Simulation summary

Within r2SCAN meta-GGA, N on O's site next to Sn on Si's site in alpha-quartz SiO2 (P3221) (charge -1) is found to have a Bader charge of Si (one atom 3.4 Å from the defect's centre) of 3.22 e, a Bader charge of O (mean over 2 atoms 3.4 Å from the defect's centre) of -1.62 e, a Bader charge of Si (one atom 3.5 Å from the defect's centre) of 3.23 e, a Bader charge of O (one atom 3.7 Å from the defect's centre) of -1.62 e, a Bader charge of Si (one atom 3.9 Å from the defect's centre) of 3.22 e and a Bader charge of Si (one atom 4.0 Å from the defect's centre) of 3.22 e. interstitial H near the interface of SiO2 on the polar faces of 4H-SiC (model 3) (5.0 Å into the 4H-SiC from interface 1, the Si face, (0001), of 4H-SiC against SiO2, bonded to 1 C + 1 Si at charge +1, bonded to 4 Si at charge -1) was studied in HISS (remark: one site in one model; its depth differs with its charge; the same calculation in HSE06 missed its lab check), where its transition level above valence band of 4H-SiC (+1/-1) equals 2.20 eV. Within BEEF-vdW on rescaled rev-vdW-DF2 geometries, P(ads) on the (Al,Rh)-terminated (110) face of RhAl (1.3 P atoms/nm², most stable site) (remark: the same calculation in rev-vdW-DF2 missed its lab check on pure metals) is found to have an adsorption energy (P taken from gaseous PH3 minus 3/2 H2, negative if exothermic) of -0.71 eV. A Si atom (in ClHSi; bonded to H and Cl, and to 2 O of the surface) of the adsorbed product of the step O-H* + O-SiHCl2* → (O)2SiHCl* + HCl (earlier: SiHCl3 binds at O-H and loses Cl as HCl) on hydroxylated α-Al2O3(0001) termination with 15.3 μ-OH/nm² (coverage 0.73 per nm²) was studied in r2SCAN ΔSCF on r2SCAN+rVV10 geometries (remark: its lab check passed, but had no case like this; the product may have lower forms), where its core-level Si 2p3/2 binding energy (from the vacuum level of the adsorbate-free surface, calibrated to one measured line) equals 106.07 eV. Within HSE06 hybrid DFT, substitutional Br on the O site in HfZrO4 (#65) (on the 4g site with 1 Hf + 2 Zr neighbours at a mean 2.10 Å) (remark: a lower state may be missing; a charge may not be stable; this method missed its lab check on levels) is found to have a zero phonon line (hole capture at charge 0) of 4.97 eV, a relaxation energy (hole capture at charge 0) of 0.74 eV, a mean phonon energy (hole capture at charge 0) of 74 meV, a lower bound on the Huang Rhys factor (hole capture at charge 0) of 10.1, a classical barrier to nonradiative capture (hole capture at charge 0) of 6.00 eV and an emission peak if radiative (hole capture at charge 0) of 4.23 eV. The reaction SiH4(g) + H* → SiH3* + H2(g) (exchange with a surface group; the molecule's Si atom gives one of its own H atoms to the leaving group, and takes the surface's) at a surface Si atom that is rebonded to a step on stepped Si(001)-2x1:H surface, SB steps, rebonded edge structure (4.73 nm² cell) was studied in transition-state theory on ωB97M-V//r2SCAN+rVV10 (remark: not checked against measurements), where its log10 of the rate of crossing the barrier in s⁻¹ (from the gas at 1 Torr, per free site, 400 °C) equals -11.2, its log10 of the rate of crossing the barrier in s⁻¹ (from the gas at 1 Torr, per free site, 600 °C) equals -7.4, its log10 of the rate of crossing the barrier in s⁻¹ (from the gas at 1 Torr, per free site, 800 °C) equals -5.0, its log10 of the rate of crossing the barrier in s⁻¹ (from the gas at 1 Torr, per free site, 1000 °C) equals -3.3, its log10 of the rate constant of crossing the barrier in s⁻¹ (from the adsorbed state, 400 °C) equals -4.4 and its log10 of the rate constant of crossing the barrier in s⁻¹ (from the adsorbed state, 600 °C) equals -0.4. H transfer from NH3* to hfac* to form Hhfac* and NH2* on the Ru(0001) surface (Hhfac: hexafluoroacetylacetone (enol), hfac: hexafluoroacetylacetonate) was studied in RPBE//rev-vdW-DF2 (remark: a lower minimum lies just before the saddle), where its activation barrier from the separately adsorbed reactants equals 0.96 eV. The reaction CF3COOH → C2OF3* + O* + H* (in which further bonds part too) on bare Mo(110) (1.12 nm² cell, gas at 10 Pa) was studied in transition-state theory on r2SCAN+rVV10 (remark: this method missed its lab check on sticking probabilities), where its Arrhenius activation energy of the reaction from the adsorbed state (250 °C) equals 0.48 eV, its log10 of the prefactor of the reaction from the adsorbed state in s⁻¹ (250 °C) equals 13.2, its log10 of the rate constant of the reaction from the adsorbed state in s⁻¹ (250 °C) equals 8.5 and its log10 of the reaction probability per collision (250 °C) equals 0.0.